First-principles data

O_i in the interfacial region of Si2N2O on Si(001), depth 0.6 Å in Si (interface 2), bonded to 2 Si in charge state 0 and to 2 Si in charge state -2; HSE (remark: one site in one model; one charge is only metastable; its rebonding leaves an atom further out short of a bond; the defect moves or rebonds away from this site; this method missed its lab check); transition level above valence band of amorphous Si2N2O (-1/-2) 1.58 eV; transition level below conduction band of amorphous Si2N2O (-1/-2) 3.43 eV
ZnSe:N (F-43m, [N] = 1.4×10²¹ cm⁻³, 6.25% of the Se sublattice), periodic neutral impurities, r2SCAN lattice of the undoped host, spin-orbit coupling neglected; HSE06 on r2SCAN geometries (remark: not checked against measurements); number of free holes per dopant 1; calculated band gap of the undoped host 2.377 eV
diamond (carbon), As–N defect pair (As_C–N_C), charge +1, spin 1/2, about Cs symmetry, nucleus: C with 4 C at 1.53 to 1.55 Å, 2.33 Å from the atom with the most spin, mean of 2 alike; r2SCAN on HSE06 geometries (remark: in a test radical the isotropic part was over 25% off the all-electron value); isotropic ¹³C hyperfine coupling a 42.6 MHz; axial ¹³C hyperfine coupling b (A∥ = a + 2b) 3.87 MHz
Langmuir–Hinshelwood step Si2H6* + I* → SiH3SiH2* + HI* on I-precovered (5.9 I per nm²), Si-terminated Mo3Si(110), slab area 1.35 × 10⁻¹⁴ cm² per cell; r2SCAN+rVV10//rev-vdW-DF2 (remark: the same calculation in rev-vdW-DF2 missed its lab check on clean surfaces' barriers; the barrier may be too high, as the path starts above the reactants' lowest state; the layer rearranges into a higher form than its reference, and a lower one may exist; it binds differently on the clean surface); energy of the transition state less that on the clean surface, both relative to the gas 2.76 eV
La–K co-substituted SrHfO3 perovskite, 1 La + 1 K on Sr sites in a 8-f.u. cell, min-energy config. found, stress = 0, SG Pm; DD-PBE0 on r2SCAN+rVV10 geometries (remark: not checked against measurements); calculated band gap 6.36 eV
SiO2 on (001) silicon, interstitial H (charge +1; 7.0 Å into the Si from the interface; nearest its centre are H at 0.0 Å, Si at 1.6 Å and Si at 1.6 Å) in a stack; PBEsol on HSE06 geometries (remark: atoms' shifts narrowly missed their lab check; one small model of the interface); initial-state Si 2p binding-energy shift caused by the defect (mean over 2 atoms 1.6 Å from the defect's centre) 0.94 eV; initial-state Si 2p binding-energy shift caused by the defect (mean over 3 atoms 3.0 Å from the defect's centre) 0.38 eV; initial-state Si 2p binding-energy shift caused by the defect (mean over 2 atoms 3.1 Å from the defect's centre) 0.39 eV; initial-state Si 2p binding-energy shift caused by the defect (one atom 3.2 Å from the defect's centre) 0.39 eV; initial-state Si 2p binding-energy shift caused by the defect (mean over 4 atoms 3.8 Å from the defect's centre) 0.33 eV; initial-state Si 2p binding-energy shift caused by the defect (mean over 2 atoms 4.0 Å from the defect's centre) 0.33 eV
F diffusion along the coincidence interface of Rh(111) with Al-terminated α-Al2O3(0001), coincidence-site match of 3:1 surface cells, θ = 30°, Al2O3 strain -2.2%, -2.2%; r²SCAN (remark: this method missed its lab check; an idealized interface; the cell's two interfaces act on each other across the thin layer); energy of the substitutional F above the most stable state of F there 0.87 eV; energy of the pair of substitutional F and a vacancy on Rh sites above the most stable state of F there 0.00 eV
gas-phase reaction Mo(cyclo[CH2CHCHCHCHCHCH])(CO)2 + Si(OH)(OSiH3)3 → MoH(OSi(OSiH3)3)(cyclo[CH2CHCHCHCHCHCH])(CO)2, second reactant: a molecular model of a lone silanol; surface modeled: silica; r2SCAN-D4//ωB97X-D3(BJ) (remark: not checked against measurements; the path may end in a higher isomer of the product); reaction enthalpy at 298 K -84.5 kJ/mol
α-cristobalite SiO2(101) slab bearing 4.9 single silanols (≡Si-OH) per square nanometer of surface, band of the rock of CH3 bonded to Si (the 3rd highest in wavenumber of 3 such; one mode per cell) at the reacting site before the step O-SiMe3* + ZnEt2 → O-ZnEt* + SiMe3Et (earlier: SiMe3(NMe2) binds at O-H and loses NMe2 as HNMe2), computational cell 1.6 nm² in area; GGA-PBEsol (remark: not checked against measurements; less sure, as it couples to atoms that were held); infrared intensity (per cell, field normal to the surface) 0.2 km/mol
zircon-type ZrSiO4, F–F defect pair (F_O–F_O), charge +1, spin 1/2, about C2 symmetry, nucleus: O with 1 Si at 1.64 Å and 2 Zr at 2.14 to 2.33 Å, 2.33 Å from the atom with the most spin, mean of 2 alike; DD-PBE0 on HSE06 geometries (remark: this charge is never the stable one); isotropic ¹⁷O hyperfine coupling a 0.84 MHz; axial ¹⁷O hyperfine coupling b (A∥ = a + 2b) -1.03 MHz; quadrupole coupling eQVzz/h of ¹⁷O -3.12 MHz; net spin on the atom (in its Voronoi cell) 0.014 electrons
second activated complex formed as HCl splits the titanium–oxygen bond of Ti(OH)3-OTi(OH)3 (a cluster mimicking TiO2) in aqueous solution, 3 further explicit waters, etchant at 1 mol/L, its parts already together, a path on which the metal first binds the new group; at this point: Ti-O breaks; ωB97M-V/SMD//B3LYP-D4; Ti-O Wiberg bond order (bond to the leaving group) 0.06; intrinsic atomic orbital charge on the central Ti 1.31 e; intrinsic atomic orbital charge on the leaving O -0.70 e
rutile germanium dioxide (P4_2/mnm, no. 136), interstitial S (S_i) diffusion, path: the lowest for long-range travel along one line, charge +2; HSE (remark: a rival form or path lies close; not checked against measurements); lowest principal value of the saddle's elastic dipole less the ground state's orientation average (positive if it expands the crystal) -20.7 eV; middle principal value of the saddle's elastic dipole less the ground state's orientation average (positive if it expands the crystal) -5.8 eV; highest principal value of the saddle's elastic dipole less the ground state's orientation average (positive if it expands the crystal) 20.3 eV
polar tetragonal (P4mm) BaTiO3(001) slab between the (001) faces of two short-circuited platinum electrodes, N = 17 cation planes, BaO-terminated, fcc Pt with the film's in-plane lattice constant, sharp-interface single-domain model, Sr on all terminal cation sites of the top interface, P oriented from the bottom interface toward the top; PBEsol with a finer k-mesh on r2SCAN+rVV10 geometries (remark: the same calculation in HSE06 missed its lab check); electron barrier (interface that the polarization points away from) 0.55 eV; electron barrier (interface that the polarization points toward) 0.47 eV; hole barrier (interface that the polarization points away from) 1.28 eV; hole barrier (interface that the polarization points toward) 1.35 eV
Ti_5/m-HfO2(-111) (clean surface), most stable configuration found, no reaction with the surface; GGA-PBEsol (remark: the same calculation in r2SCAN+rVV10 missed its lab check; rests on an intact structure that is metastable against reacting with the surface); binding energy per atom against isolated adatoms (positive if bound) 1.32 eV; energy to detach one atom as an isolated adatom 1.50 eV; energy to split into adsorbed clusters of 3 and 2 atoms 1.88 eV
slab model of the monoclinic ZrO2 (-111) surface (P21/c, free-standing, 6 cation layers), unpassivated slab, 1 Sn in place of Zr per 44 Å² in-plane cell, dopants in the innermost layers; one-shot HSE06 on r2SCAN+rVV10 orbitals and geometries (remark: not checked against measurements); solution energy (taking up rutile SnO2 and giving off monoclinic ZrO2) 0.620 eV per Sn
gas-phase protolysis TaH3Cp2 + HCOOH → TaH2(HCOO)Cp2 + H2; ωB97X-D3(BJ); reaction entropy at 298 K and 1 bar -52.8 J/(mol K); zero-point contribution to the reaction enthalpy -16.6 kJ/mol
w-aluminum nitride, B–Ca defect pair (B_Al–Ca_Al), lowest-energy configuration for each charge state; HSE (remark: not checked against measurements); transition level above valence band (0/-1) 1.55 eV; pressure coefficient of the transition level's height above the valence band (0/-1) -12 meV/GPa; pressure coefficient of the transition level's depth below the conduction band (0/-1) 56 meV/GPa
m-zirconia, C–Ge defect pair (C_O–Ge_Zr), charge +1, spin 1/2, on the O site with 4 Zr at a mean 2.21 Å, about C1 symmetry, nucleus: O with 3 Zr at 2.09 to 2.22 Å, 2.83 Å from the atom with the most spin; HSE (remark: this charge is never the stable one); net p spin on the atom (in its PAW sphere) 0.005 electrons
amorphous InGaZnO_x (In/Ga/Zn molar ratio 1/3/6), O atom (bonded to 1 Ga and 2 Zn; 3.30 Å from the defect) at an O vacancy holding two H (charge 0; as two H on metals; the missing O was bonded to 4 Zn; nearest metals Zn at 1.8 Å, Zn at 2.1 Å, Zn at 2.4 Å, Zn at 2.8 Å and Ga at 3.4 Å); r²SCAN (remark: not checked against measurements; a learned potential made the glass; with the core hole its sign may differ); initial-state O 1s binding-energy shift (relative to its element's mean in the defect-free film) -0.33 eV; initial-state O 1s binding-energy shift (relative to the same atom without the defect) 0.12 eV
β-Si3N4(0001) with 6.0 NH2 and 6.0 NH per nm², surface N atom (bonded to H and Si, and to Sb of the adsorbate; accepting an H bond from N, donating an H bond to N; level with the adsorbate-free surface's top heavy atom) beside the adsorbed product of the step N-H* + Sb(OEt)3 → N-Sb(OEt)2* + EtOH, coverage 0.67 per nm²; r2SCAN ΔSCF on r2SCAN+rVV10 geometries (remark: its lab check passed, but had no case like this; the product may have lower forms); initial-state part of the N 1s shift (relative to the substrate's own line) 0.76 eV
scandium-doped HfO2, antipolar orthorhombic phase (Pbca), 12.5% of cation sites doped, 3.12% of oxygen sites vacant as compensation, epitaxially strained to the (001) plane of the polar phase at 0% biaxial strain, in its own lowest-energy orientation, single Hf28Sc4O62 SQS; r2SCAN+rVV10; volume per cation site 33.08 Å³; mean in-plane stress (positive if tensile) 1.1 GPa
non-crystalline In-Zn oxide of metal composition In:Zn = 1:1, O atom (bonded to 4 In; 3.29 Å from the defect) at an O vacancy with one H 2.0 Å away (charge -1; as H on metal; the missing O was bonded to 3 In and 1 Zn; the metals nearest to the vacant site are Zn at 1.5 Å, In at 2.0 Å, In at 2.3 Å, In at 2.8 Å and In at 3.0 Å); LAK on r2SCAN geometries (remark: such values missed their lab check; a learned potential made the glass; it may ionize in a larger cell; metals trap two of the electrons, and in HSE06 such forms are almost never as stable as charge +1); quadrupole coupling C_Q of ¹⁷O -3.36 MHz
rock salt magnesium oxide, H interstitial, M_tot = 0 μ_B at q = +1, M_tot = 1 μ_B at q = 0; r²SCAN (remark: one charge is never the lowest (negative U)); mass-weighted displacement ΔQ between the charge states (+1/0) 2.29 amu^½ Å; largest displacement of an atom between the charge states (+1/0) 0.86 Å
B4C (Cm), Te on C's site, on the 2a site with 6 B neighbours at a mean 1.74 Å; r²SCAN; Bader charge of the Te atom (defect charge +2) -0.15 e; Bader charge of the Te atom (defect charge 0) 0.00 e; Bader charge of the Te atom (defect charge -2) 0.31 e